{"compound": "freestanding (110)-oriented cubic fluorite CeO₂ (Fm-3m) film 8 cation layers thick", "system": "with 2 HF taken up on each face per 42 Å² cell", "method": "r2SCAN+rVV10", "remark": "not checked against measurements", "surface stress along the cell's 5.43 Å edge (positive if tensile) [N/m]": -0.66, "surface stress perpendicular to the cell's 5.43 Å edge (positive if tensile) [N/m]": 1.27, "magnitude of the shear surface stress along the cell's 5.43 Å edge [N/m]": 0.01}
{"compound": "ZrO₂ + 6.25 at.% Sn (cation basis), orthorhombic Pbca, antipolar", "system": "stress-free, one quasi-random Zr30Sn2O64 cell", "method": "DFT-LDA", "remark": "not checked against measurements", "computed band gap (counting any defect levels) [eV]": 3.64}
{"compound": "WF₆ precursor or reactant on an unpassivated monoclinic HfO₂(1̄11) surface", "system": "coverage 0.76 per nm², intact", "method": "RPA+rSE@PBEsol//r2SCAN+rVV10", "remark": "not checked against measurements; at best metastable, as a reacted form is lower in r2SCAN+rVV10", "adsorption energy (negative if bound) [eV]": -2.40}
{"compound": "reaction Ti(CH3CH(CH3)OH)(CH3CH(CH3)O)N* → Ti(CH3CH(CH3)O)N* + CH3CH(CH3)OH* on N/Ti-terminated TiN(100)", "method": "harmonic transition-state theory on RPBE//rev-vdW-DF2", "log10 of the forward rate constant in s⁻¹ (200 °C)": 4.0, "log10 of the forward rate constant in s⁻¹ (300 °C)": 5.5, "log10 of the forward rate constant in s⁻¹ (400 °C)": 6.5}
{"compound": "the aqueous cleavage of the Si-O bond of Si(OH)2F-OSiH3 (a cluster model of SiO2) by acid hydrolysis with H3O⁺", "system": "4 further explicit waters, etchant at 1 mol/L, associative path", "method": "ωB97M-V/C-PCM//B3LYP-D4", "remark": "this method missed its lab check; in ωB97M-V/SMD it lies below a neighboring minimum, so is no barrier from that side; probably too high, as the hydronium must stay beside the bond", "Gibbs energy of the second transition state relative to the separated reactants (H transfer, 25 °C) [kJ/mol]": 69.3}
{"compound": "wurtzite ZnO", "system": "sulfur-on-oxygen substitution, charge 0", "method": "r2SCAN meta-GGA", "remark": "such values missed their lab check", "initial-state O 1s binding-energy shift from the perfect crystal (mean over 10 atoms 3.3 Å from the defect's centre) [eV]": -0.01, "initial-state O 1s binding-energy shift from the perfect crystal (one atom 5.2 Å from the defect's centre) [eV]": 0.04}
{"compound": "CH₃* + O* → CH₂* + OH* step on the (111) surface of Mo", "method": "rev-vdW-DF2", "remark": "not checked against measurements", "reaction energy (each species adsorbed separately) [eV]": 0.54}
{"compound": "otherwise Cl-covered Si(001)-2×1", "system": "reaction SiF4(g) → SiF3* + F* (dissociative adsorption) at the two atoms of one dimer (bare Si and bare Si), 2.36 nm² cell", "method": "transition-state theory on HSE06-D3(BJ)//r2SCAN+rVV10", "remark": "r2SCAN+rVV10 missed its lab check on barriers", "log10 of the rate constant of crossing the barrier in s⁻¹ (from the adsorbed state, 800 °C)": 9.1, "log10 of the rate constant of crossing the barrier in s⁻¹ (from the adsorbed state, 1000 °C)": 9.4}
{"compound": "short-circuited TiC(111)/GaN(0001)/TiC(111) capacitor with a wurtzite film and Ti-terminated electrodes", "system": "8 cation planes thick, rock-salt TiC strained to fit the film, abrupt single-domain model", "method": "PBEsol on r2SCAN+rVV10 geometries", "remark": "the same calculation in HSE06 missed its lab check; a band edge is near the Fermi level in r2SCAN+rVV10, so carriers may spill into the film; in GaN, electron barriers came out too high and hole barriers too low", "electron barrier (interface that the polarization points away from) [eV]": -0.09, "electron barrier (interface that the polarization points toward) [eV]": 0.70, "hole barrier (interface that the polarization points away from) [eV]": 2.00, "hole barrier (interface that the polarization points toward) [eV]": 1.20}
{"compound": "Ni(iPr-dad)2/SiH₂Cl₂ thermal ALD process for NiSi on NiSi(111) with mixed Ni/Si termination", "system": "doses: 10 Pa for 2 s then 100 Pa for 10 s, with 5 s purges, iPr-dad: 1,4-diisopropyl-1,4-diazabutadiene", "method": "a mean-field microkinetic model on RPBE//rev-vdW-DF2 (worse than guessing on published processes)", "remark": "this model missed its lab check; growth from the precursor alone may be false; the model has no sink for the precursor's carbon, so any that stays limits growth; some by-products' volatility is assumed; no growth of NiSi; that may be false, as this functional puts deposition too far uphill", "net Ni growth per cycle (400 °C) [atoms/nm²]": 0.00, "net Si growth per cycle (400 °C) [atoms/nm²]": 0.00}
{"compound": "amorphous mixed oxide of indium, gallium and zinc in the atomic proportions 1:2:1", "system": "O atom (bonded to 2 Ga and 1 Zn; 3.49 Å from the defect) at interstitial H (charge -1; as a hydroxyl; nearest metals Ga at 2.5 Å, Ga at 2.6 Å, Ga at 2.6 Å, In at 2.7 Å and Ga at 3.4 Å)", "method": "LAK on r2SCAN geometries", "remark": "such values missed their lab check; a learned potential made the glass; metals trap two of the electrons, and in HSE06 such forms are almost never as stable as charge +1; includes a lasting rearrangement of the glass", "quadrupole coupling C_Q of ¹⁷O [MHz]": 4.69}
{"compound": "bare Cu(111)", "system": "reaction [C4H9S]* + MoO2Cl2 → Cl* + [C4H9S]MoO2Cl at a full inhibitor layer of butanethiol (bound by BuSH → C4H9S* + ½ H2; 6.1 per nm²), 1.48 nm² cell", "method": "optB88-vdW//r2SCAN+rVV10", "remark": "not checked against measurements; a lower path may exist; from a constrained structure, not a true saddle", "transition-state energy (relative to the separated reactants) [eV]": 1.68, "activation barrier (from the adsorbed state) [eV]": 2.33}